DFT results

* Mg1 Mo2 O7 [No. 205], window: 700 1400: r2SCAN meta-GGA position of the strongest Raman peak between 700 and 1400 cm⁻¹ 1015 cm-1, absolute Raman efficiency of the dominant line in the 700–1400 cm⁻¹ window 223.1 10⁻⁹ per cm and steradian, total Raman scattering efficiency in the 700–1400 cm⁻¹ range (excluding LO modes) 286.4 10⁻⁹ per cm and steradian, fraction of the full spectrum's integrated Raman intensity due to the strongest line from 700 to 1400 cm⁻¹ 39 %, highest zone-centre vibrational wavenumber excluding the longitudinal-optical (LO) shift 1015 cm-1